MgTe [Fm-3m] was studied in HSE06, where its median energy of the optical transitions equals 5.016 eV.